Simulation summary

* LaLuO3 (space group P3m1), (11-20) surface, 3.7 Å film: AM05 (remark: doubtful: it includes the strain energy of another functional's geometry) surface energy 1.02 J/m2
* tetragonal EuHBr(100) surface (space group #129), 10.1 Å thin film: SevenNet-0 (machine-learned potential) surface energy 0.40 J/m2
* monoclinic Zn4CdS2Te3(010) surface (space group #8), 6.2 Å thin film: optPBE-vdW (remark: doubtful: it includes the strain energy of another functional's geometry) surface energy 0.40 J/m2
* Mg4IrCu2 (space group R-3m), (0001) surface, 14.1 Å film: r²SCAN+SOC surface energy 0.90 J/m2
* YScAgCu (space group P4mm), (110) surface, 11.9 Å film: vdW-DF-cx (remark: doubtful: it includes the strain energy of another functional's geometry) surface energy 1.47 J/m2
* rhombohedral SnPbTe2(11-20) surface (space group #166), 4.5 Å thin film: SCAN (remark: doubtful: it includes the strain energy of another functional's geometry) surface energy 0.21 J/m2
* tetragonal CuCa3N2O(110) surface (space group #123), 4.9 Å thin film: HSE (remark: doubtful: it includes the strain energy of another functional's geometry) surface energy 0.67 J/m2
* trigonal Ga2Cu2ScY(11-20) surface (space group #164), 4.2 Å thin film: r²SCAN surface energy 1.58 J/m2
* monoclinic Ag3Au8(100) surface (space group #12), 13.2 Å thin film: r²SCAN surface energy 1.10 J/m2
* MoCo3Al2 (space group P4/mmm), (101) surface, 10.5 Å film: r²SCAN surface energy 3.00 J/m2
* orthorhombic Ba2CdAsBi(110) surface (space group #36), 4.6 Å thin film: HSE surface energy 0.47 J/m2
* tetragonal InBa4O(001) surface (space group #88), 9.0 Å thin film: r²SCAN+rVV10 surface energy 0.43 J/m2
* orthorhombic InCuS2(010) surface (space group #33), 3.9 Å thin film: GGA-PBEsol surface energy 0.46 J/m2
* tetragonal ZnAuZr2(110) surface (space group #123), 8.7 Å thin film: HSE (remark: doubtful: it includes the strain energy of another functional's geometry) surface energy 1.59 J/m2
* Mg3SeTe2 (space group Cc), (010) surface, 6.7 Å film: HSE surface energy 0.42 J/m2
* tetragonal Zn2Au2Sr(100) surface (space group #129), 4.5 Å thin film: DFT-LDA (remark: doubtful: it includes the strain energy of another functional's geometry) surface energy 1.19 J/m2
* WPt2Ge3 (space group Pmc21), (110) surface, 10.1 Å film: r²SCAN surface energy 1.56 J/m2
* tetragonal Au3Mn(100) surface (space group #139), 8.0 Å thin film: r²SCAN surface energy 1.20 J/m2
* monoclinic Pb3SSeTe(100) surface (space group #12), 13.0 Å thin film: PET-MAD-S 1.6 (machine-learned potential) surface energy 0.26 J/m2
* monoclinic TaScO4(001) surface (space group #4), 15.4 Å thin film: GGA-PBEsol surface energy 1.77 J/m2
* monoclinic AlAg2(100) surface (space group #15), 10.6 Å thin film: BEEF-vdW (remark: doubtful: it includes the strain energy of another functional's geometry) surface energy 0.92 J/m2
* NbVSi (space group Pnma), (001) surface, 7.9 Å film: N12 (remark: doubtful: it includes the strain energy of another functional's geometry) surface energy 3.20 J/m2
* bcc Sr(111) surface, 8.1 Å thin film: WC surface energy 0.74 J/m2
* orthorhombic InAg2(001) surface (space group #62), 13.2 Å thin film: optPBE-vdW (remark: doubtful: it includes the strain energy of another functional's geometry) surface energy 0.73 J/m2